First-principles data

At the r²SCAN+U level, U4CeO10 in R-3m shows a U–O nearest-neighbor distance of 2.23 Å and a Ce–O nearest-neighbor distance of 2.42 Å.